{"compound": "a-Si3N4 slab terminated by NH2 (4.3 nm⁻²) and NH (4.3 nm⁻²)", "system": "reaction [C6H5O]* + Hf(NMe2)4 → NMe2* + [C6H5O]Hf(NMe2)3 (Hf(NMe2)4 = tetrakis(dimethylamido)hafnium) at a full inhibitor layer of phenol (bound by phenol → C6H5O* + H*; 1.7 per nm²), A = 1.16 nm² per cell", "method": "r²SCAN+rVV10", "remark": "not checked against measurements; from a constrained structure, not a true saddle; its edge-sharing tetrahedra may be unusually reactive; one patch of a glass that a learned potential made; the slab has a lower form", "ETS − E(separated reactants) [eV]": 0.79, "activation energy from the adsorbed state [eV]": 1.92}
{"compound": "clean tungsten (110) surface", "system": "reaction Hf(NMe2)4 → C8H23HfN4* + H* (by C-H scission; Hf(NMe2)4 = tetrakis(dimethylamido)hafnium) at a full inhibitor layer of (tert-butyl)(dimethylamino)dimethylsilane (bound by SiMe2(tBu)(NMe2) → SiC8H20N* + ½ H2; 2.0 per nm²), less one molecule per cell,, A = 1.48 nm² per cell", "method": "rev-vdW-DF2//r²SCAN+rVV10", "remark": "not checked against measurements; an unconfirmed saddle", "ETS − E(separated reactants) [eV]": -0.36, "activation energy from the adsorbed state [eV]": 0.35, "ETS(inhibited) − ETS(uninhibited), each at its best site [eV]": 2.68}
{"compound": "clean TiSi2(001) with the C54 structure", "system": "reaction Ru(EtCp)(dmpd) → Ru(EtCp)* + dmpd* (Ru(EtCp)(dmpd) = (2,4-dimethylpentadienyl)(ethylcyclopentadienyl)ruthenium), A = 1.57 nm² per cell", "method": "optB88-vdW//r²SCAN+rVV10", "remark": "r2SCAN+rVV10 missed its lab check on barriers; a higher saddle may lie on the way; the saddle may be that of another motion; the slab has a lower form", "ETS − E(separated reactants) [eV]": -2.22}
{"compound": "TiN(100) (clean surface)", "system": "reaction [C4H9S]* + Mo(CO)6 → [C4H9S]Mo(CO)5* + CO at a full inhibitor layer of butanethiol (bound by BuSH → C4H9S* + ½ H2; 5.6 per nm²), less one molecule per cell,, A = 1.78 nm² per cell", "method": "optB88-vdW//r²SCAN+rVV10", "remark": "not checked against measurements; an unconfirmed saddle; the reference layer relaxed to a lower form", "ETS − E(separated reactants) [eV]": 2.14, "activation energy from the adsorbed state [eV]": 2.70}
{"compound": "clean copper (111) surface", "system": "reaction Ru(tmm)(CO)3 → Ru(tmm)(CO)2* + CO* (Ru(tmm)(CO)3 = tricarbonyl(trimethylenemethane)ruthenium) at a full inhibitor layer of HCOOH (bound by HCOOH → CHO2* + ½ H2; 6.7 per nm²), less one molecule per cell,, A = 1.48 nm² per cell", "method": "optB88-vdW//r²SCAN+rVV10", "remark": "not checked against measurements; from a constrained structure, not a true saddle; the inhibitors move aside, over an unknown barrier; the top may be a constrained point on the way into the layer", "ETS − E(separated reactants) [eV]": 0.57, "activation energy from the adsorbed state [eV]": 1.46, "ETS(inhibited) − ETS(uninhibited), each at its best site [eV]": 0.61}
{"compound": "clean ruthenium (0001) surface", "system": "reaction [C11H26NSi]* + Hf(NMe2)4 → NMe2* + [C11H26NSi]Hf(NMe2)3* (Hf(NMe2)4 = tetrakis(dimethylamido)hafnium) at a full inhibitor layer of (dimethylamino)dimethyl(octyl)silane (bound by SiMe2(nOct)(NMe2) → SiC12H28N* + ½ H2; 1.9 per nm²), less one molecule per cell,, A = 1.57 nm² per cell", "method": "optB88-vdW//r²SCAN+rVV10", "remark": "not checked against measurements; from a constrained structure, not a true saddle; the reference layer relaxed to a lower form", "ETS − E(separated reactants) [eV]": 1.47, "activation energy from the adsorbed state [eV]": 2.76}
{"compound": "hydroxylated monoclinic HfO2(-111) slab with a terminal OH density of 2.3 nm⁻² and a bridging OH density of 2.3 nm⁻²", "system": "reaction Ru(tmm)(CO)3 → RuC7H6O3* (in which the surface's O-H bond parts; Ru(tmm)(CO)3 = tricarbonyl(trimethylenemethane)ruthenium) at a full inhibitor layer of (dimethylamino)trimethylsilane (bound by SiMe3(NMe2) + H* → SiC3H9* + C2H7N; 3.1 per nm²), less one molecule per cell,, A = 1.31 nm² per cell", "method": "optB88-vdW//r²SCAN+rVV10", "remark": "not checked against measurements; the reference layer relaxed to a lower form", "ETS − E(separated reactants) [eV]": 0.27, "activation energy from the adsorbed state [eV]": 0.95, "ETS(inhibited) − ETS(uninhibited), each at its best site [eV]": 0.49, "reaction energy before product desorption, relative to the separated reactants [eV]": -0.39}
{"compound": "methyl-terminated amorphous SiO2 with residual OH (2.8 Si-CH3 and 1.4 OH per nm²), a model of SiOCH", "system": "reaction O-H* + TiI4 → O-TiI3* + HI at a full inhibitor layer of (dimethylamino)trimethylsilane (bound by SiMe3(NMe2) + H* → SiC3H9* + C2H7N; 0.7 per nm²), A = 1.45 nm² per cell", "method": "rev-vdW-DF2//r²SCAN+rVV10", "remark": "not checked against measurements; one patch of a glass that a learned potential made; the slab may have a lower form", "ETS − E(separated reactants) [eV]": 0.56, "activation energy from the adsorbed state [eV]": 1.11, "ETS(inhibited) − ETS(uninhibited), each at its best site [eV]": 0.59, "reaction energy before product desorption, relative to the separated reactants [eV]": 0.07, "reaction energy from the separated reactants to the separated products [eV]": 0.40}
{"compound": "bare cubic TaN(100), distorted", "system": "reaction MoO2Cl2 → MoOCl2* + O* at a full inhibitor layer of aniline (bound by aniline → C6H6N* + ½ H2; 3.9 per nm²), 1.54 nm² cell", "method": "r²SCAN+rVV10", "remark": "not checked against measurements; from a constrained structure, not a true saddle; its electronic state is in doubt; other bonds change too; the ideal slab's distortion is peculiar to this cell", "ETS − E(separated reactants) [eV]": -1.14, "ETS(inhibited) − ETS(uninhibited), each at its best site [eV]": 4.30}
{"compound": "bare WC(0001), ending in W", "system": "reaction Ru(tmm)(CO)3 → C7H5O3Ru* + H* (by C-H scission; Ru(tmm)(CO)3 = tricarbonyl(trimethylenemethane)ruthenium), 0.88 nm² cell", "method": "r²SCAN+rVV10", "remark": "this method missed its lab check on barriers", "ETS − E(separated reactants) [eV]": -5.68}
{"compound": "hydroxylated monoclinic ZrO2 (-111) surface with a bridging OH density of 4.5 nm⁻²", "system": "reaction [C5H7O2]* + Zr(NMe2)4 → NMe2* + [C5H7O2]Zr(NMe2)3* (Zr(NMe2)4 = tetrakis(dimethylamido)zirconium) at a full inhibitor layer of acetylacetone (enol) (bound by Hacac + OH* → C5H7O2* + H2O; 3.0 per nm²), A = 1.33 nm² per cell", "method": "r²SCAN+rVV10", "remark": "not checked against measurements; a higher saddle may lie on the way; an unconfirmed saddle", "ETS − E(separated reactants) [eV]": 1.77, "activation energy from the adsorbed state [eV]": 2.44}
{"compound": "bare Co(0001)", "system": "reaction Mo(PhEt)2 → C16H19Mo* + H* (by C-H scission; Mo(PhEt)2 = bis(ethylbenzene)molybdenum), 1.47 nm² cell", "method": "optB88-vdW//r²SCAN+rVV10", "remark": "r2SCAN+rVV10 missed its lab check on barriers; a higher saddle may lie on the way; a lower path may exist; a structure isn't fully relaxed", "ETS − E(separated reactants) [eV]": -1.15}
{"compound": "non-crystalline Al2O3 with 7.2 surface OH groups per square nanometer", "system": "reaction O-H* + SiMe2Cl2 → O-SiMe2Cl* + HCl (SiMe2Cl2 = dichlorodimethylsilane), A = 1.11 nm² per cell", "method": "r²SCAN+rVV10", "remark": "this method missed its lab check on barriers; a lower path may exist; an adduct forms first, over the path's highest saddle; one patch of a glass that a learned potential made; the slab has a lower form", "transition-state energy (relative to the separated reactants, after an earlier step) [eV]": -0.92, "transition-state energy of an earlier step on adsorption (relative to the separated reactants) [eV]": -0.26}
{"compound": "amorphous MoO3 with 4.1 × 10¹⁴ OH/cm² (model of Mo native oxide)", "system": "reaction Ru(tmm)(CO)3 → Ru(tmm)(CO)2* + CO (Ru(tmm)(CO)3 = tricarbonyl(trimethylenemethane)ruthenium) at a full inhibitor layer of bis(dimethylamino)dimethylsilane (bound by SiMe2(NMe2)2 + H* → SiC4H12N* + C2H7N; 2.0 per nm²), A = 1.46 nm² per cell", "method": "HSE06-D3(BJ)//r²SCAN+rVV10", "remark": "not checked against measurements; a structure isn't fully relaxed; from a constrained structure, not a true saddle; one patch of a glass that a learned potential made", "ETS − E(separated reactants) [eV]": 1.62, "activation energy from the adsorbed state [eV]": 2.17, "ETS(inhibited) − ETS(uninhibited), each at its best site [eV]": 0.59}
{"compound": "wurtzite CoO(0001) with 5.7 bridging OH per nm² (a model of cobalt's native oxide)", "system": "reaction C2H5O* + H2O → EtOH + OH* at a full inhibitor layer of ethanol (bound by EtOH + OH* → C2H5O* + H2O; 5.7 per nm²), 1.40 nm² cell", "method": "rev-vdW-DF2//r²SCAN+rVV10", "remark": "r2SCAN+rVV10 missed its lab check on layers' densities and losses; the reference surface relaxed to a lower form; this method nearly closes the oxide's gap", "ETS − E(separated reactants) [eV]": -0.14, "reaction energy before product desorption, relative to the separated reactants [eV]": -0.35, "reaction energy from the separated reactants to the separated products [eV]": 0.22, "desorption energy E_des of the gas-phase product [eV]": 0.57}
{"compound": "clean molybdenum (110) surface", "system": "reaction [C4H9S]* + MoO2Br2 → Br* + [C4H9S]MoO2Br* at a full inhibitor layer of butanethiol (bound by BuSH → C4H9S* + ½ H2; 5.9 per nm²), A = 1.54 nm² per cell", "method": "optB88-vdW//r²SCAN+rVV10", "remark": "not checked against measurements; the top may be a constrained point on the way into the layer", "ETS − E(separated reactants) [eV]": 1.29}